Computed values

At the PBEsol level, the band of the torsion of OH bonded to Hf (one mode per cell) at the reacting site after the step O-HfCl(OH)2* + H2O → O-Hf(OH)3* + HCl (earlier: HfCl4 binds at O-H and loses Cl as HCl, then H2O replaces the grafted group's Cl with OH, releasing HCl (twice)) on α-cristobalite SiO2(101) with 4.9 single silanols per nm² (1.6 nm² cell) (remark: not checked against measurements; the product may have lower forms; less sure, as it couples to atoms that were held; rough, from few k-points) shows a sum of the two in-plane components of the infrared intensity per cell of 30 km/mol.